{"formula": "AlN", "sg": "F-43m", "case": "+3% uniaxial strain along [001]", "xc": "PBEsol", "theoretical Eg [eV]": 3.06, "lab value": "unstrained AlN (zincblende, F-43m): band gap 5.34 eV"}
{"formula": "ScTiIrGa", "sg": "P4mm", "xc": "HSE06", "theoretical Eg [eV]": 0.00}